formula	symmetry	system	theory	remark	result
CsYSe2	R-3m, no. 166	arsenic-for-selenium substitution (AsSe)	r2SCAN+rVV10, against HSE06's band edges	-	ionization energy of the deepest defect level, measured from the nearer band edge 1.00 eV; EC − ED 2.11 eV; acceptor ionization energy 1.00 eV
Zn2SnSiP4	I-4, no. 82	lithium-for-zinc substitution (LiZn)	a hydrogen-like model (on r2SCAN's band mass)	a hydrogen-like estimate	ionization energy of the deepest defect level, measured from the nearer band edge 0.04 eV; acceptor transition level of the dopant relative to the valence-band maximum 0.04 eV
Sr2Hf3O8	C2/m, no. 12	calcium at an interstitial site (Ca_i)	r2SCAN, against HSE06's band edges	-	ionization energy of the deepest defect level, measured from the nearer band edge 0.89 eV
β-Ga2Se3	Cc, no. 9	arsenic-for-selenium substitution (AsSe)	r2SCAN, against HSE06's band edges	-	ionization energy of the deepest defect level, measured from the nearer band edge 0.65 eV; acceptor ionization energy 0.65 eV; classical energy barrier to non-radiative capture at the defect 0.56 eV; E_peak of the acceptor emission 1.01 eV
AlTaO4	Pbcn, no. 60	ruthenium at an interstitial site (Ru_i)	r2SCAN, against HSE06's band edges	-	ionization energy of the deepest defect level, measured from the nearer band edge 1.71 eV
MgHg3Se4	P-43m, no. 215	hydrogen at an interstitial site (H_i)	a hydrogen-like model (on r2SCAN+rVV10's band mass)	a hydrogen-like estimate	ionization energy of the deepest defect level, measured from the nearer band edge 0.00 eV; EC − ED 0.00 eV
ZrSnO3	R-3, no. 148	fluorine at an interstitial site (F_i)	r2SCAN+rVV10, against HSE06's band edges	-	ionization energy of the deepest defect level, measured from the nearer band edge 0.70 eV; EC − ED 2.25 eV; acceptor ionization energy 0.70 eV
Li2TaNbO6	R3, no. 146	antisite niobium on the lithium sublattice (NbLi)	r2SCAN, against HSE06's band edges	-	ionization energy of the deepest defect level, measured from the nearer band edge 1.38 eV
Ga3AlP4	I-42m	Cu on Ga's site	r2SCAN, against HSE06's band edges	-	ionization energy of the deepest defect level, measured from the nearer band edge 1.07 eV
Cd7ZnTe8	F-43m	interstitial H	r2SCAN+rVV10, against HSE06's band edges	-	ionization energy of the deepest defect level, measured from the nearer band edge 0.58 eV; EC − ED 0.58 eV; acceptor ionization energy 1.02 eV; formation energy of H_i⁺ at the VBM 1.06 eV
orthorhombic CaZrO3	Pnma, no. 62	magnesium at an interstitial site (Mg_i)	r2SCAN, against HSE06's band edges	-	ionization energy of the deepest defect level, measured from the nearer band edge 0.42 eV
chalcopyrite MgSnP2	-	lithium-for-magnesium substitution (LiMg)	a hydrogen-like model (on r2SCAN's band mass)	a hydrogen-like estimate	ionization energy of the deepest defect level, measured from the nearer band edge 0.05 eV; acceptor transition level of the dopant relative to the valence-band maximum 0.05 eV
TlDyS2	R-3m, no. 166	calcium-for-dysprosium substitution (CaDy)	a hydrogen-like model (on r2SCAN+rVV10's band mass)	a hydrogen-like estimate; 4f levels left out	ionization energy of the deepest defect level, measured from the nearer band edge 0.01 eV; acceptor ionization energy 0.01 eV
3R-MoSe2	R3m, no. 160	hydrogen at an interstitial site (H_i)	r2SCAN+rVV10, against HSE06's band edges	-	ionization energy of the deepest defect level, measured from the nearer band edge 0.35 eV; EC − ED 0.35 eV; formation energy of H_i⁺ at the VBM 0.96 eV
beta-SnS	Cmcm, no. 63	hydrogen at an interstitial site (H_i)	a hydrogen-like model (on r2SCAN+rVV10's band mass)	a hydrogen-like estimate	ionization energy of the deepest defect level, measured from the nearer band edge 0.00 eV; EC − ED 0.00 eV
orthorhombic BaTiO3	-	silver at an interstitial site (Ag_i)	r2SCAN, against HSE06's band edges	-	ionization energy of the deepest defect level, measured from the nearer band edge 1.74 eV